Computed values

Task: estimate the DD-PBE0 on HSE06 geometries result for Mg on Zr's site next to Nb on Zr's site in monoclinic ZrO2 in P21/c (charge -2, spin 1/2, about C1 symmetry, nucleus: Zr with 7 O at 2.06 to 2.28 Å, 3.44 Å from the atom with the most spin) (remark: hardly checked against measurements for such a metal; the isotropic part is numerically unsure by about 3 MHz; the isotropic part lacks core polarization).
Answer: ⁹¹Zr Fermi contact term A_iso -11.3 MHz

Task: estimate the DD-PBE0 on HSE06 geometries result for Y on Hf's site next to Y on Zr's site in HfZrO4 in Pc (polar orthorhombic phase, Hf and Zr in alternate (001) planes, charge -1, spin 1/2, about C1 symmetry, nucleus: Zr with 7 O at 1.98 to 2.26 Å, 3.09 Å from the atom with the most spin) (remark: this charge is never the stable one; the isotropic part is numerically unsure by about 3 MHz; the isotropic part lacks core polarization).
Answer: ⁹¹Zr Fermi contact term A_iso 2.51 MHz